Calculated properties

Al_Zr–V_O complex at the 180° (010) domain wall in orthorhombic Pca2_1 ZrO₂, X2^- mode keeps its sign across the DW, polar layers unshifted, q = +1, pair at (0, 0, 0) and (0.25, -0.25, -0.25) in the nonpolar reference cell, O_3c site, 1 pair/54 Å² of DW by r2SCAN+rVV10 -> shortest bond distance around Al at the energetically preferred domain-wall site 1.77 Å, AIM charge of Al (Bader partitioning) at its optimal site at the domain wall 2.56 e, shortest Al bond length in the preferred domain 1.81 Å, AIM charge of Al (Bader partitioning) in the domain of lowest energy 2.59 e